First-principles data

Formula  Space group  Case  Functional  Remark  Result
SnZn6O8  Fm-3m  -  r2SCAN meta-GGA  -  electron band mass 0.23 m₀
chalcopyrite silver aluminium diselenide  -  substitutional Ni impurity at the Ag site (NiAg), 1 in 8  WC  -  cell spin magnetic moment 1 μ_B; maximum spin magnetic moment on a single atom 0.813 μ_B
SnAgMg (110)  F-43m  13.7 Å film  DFT-LDA  -  average DOS within approximately ±0.2 eV of the Fermi level 0.473 states/eV per atom
tistarite (dititanium trioxide)  -  -  MS-PBEl  -  average DOS within approximately ±0.4 eV of the Fermi level 0.496 states/eV per atom
Ca5ZnO6  C2/m  (010) surface, 5.0 Å film  DFT-LDA  doubtful: it includes the strain energy of another functional's geometry  surface energy per unit area 1.8 J m⁻²
Mo2YSi2C  P4/mmm  neutral vacancy on the Y sublattice (VY), 48-atom cell, from the pure elements  r2SCAN meta-GGA  -  E_f 4.7 eV
Co4FeHf  F-43m  -  DFT (PBEsol)  -  average DOS within approximately ±0.4 eV of the Fermi level 1.218 states/eV per atom; degree of spin polarisation around EF -60.51 %; maximum spin magnetic moment on a single atom 2.763 μ_B
CaPt3P  Pm  -  r2SCAN+SOC  -  average DOS within approximately ±0.4 eV of the Fermi level 0.440 states/eV per atom
In2Sc2Y3N7  R3m  -  HSE06 hybrid DFT  -  calculated widest DOS gap near the Fermi level EF 1.889 eV; calculated E_LUMO − E_HOMO 1.889 eV
Ga5MnSc6 (001)  Immm  20.8 Å film  HISS  -  calculated bandgap 0.0 eV
VTa4N5  P-6m2  substitutional Ni impurity at the vanadium site (Ni_{V}), 1 in 4  DFT (PBEsol)  -  average DOS within approximately ±0.4 eV of the Fermi level 0.249 states/eV per atom; degree of spin polarisation around EF 0.75 %; cell spin magnetic moment 0.728 μ_B; maximum spin magnetic moment on a single atom 0.417 μ_B
ZnBe3O4 (100)  I-42m  4.0 Å film  HSE06 hybrid DFT  doubtful: the cells may differ in a second way, such as a distortion that only some of them made, so their differences needn't come from the stated change  calculated direct band gap 2.274 eV
Al2In3AsSb4 (100)  I-4m2  6.7 Å film  r2SCAN meta-GGA  -  ionization energy 4.8 eV
RbCl2 (100)  I4/mmm  11.2 Å film  HISS  -  electron affinity χ 2.8 eV
Pd6La2B  P-3m1  -  r2SCAN meta-GGA  -  average DOS within approximately ±0.4 eV of the Fermi level 0.324 states/eV per atom
lithium niobite (LiNbO2)  -  -  DFT-LDA  -  calculated widest DOS gap near the Fermi level EF 1.679 eV; calculated E_LUMO − E_HOMO 1.679 eV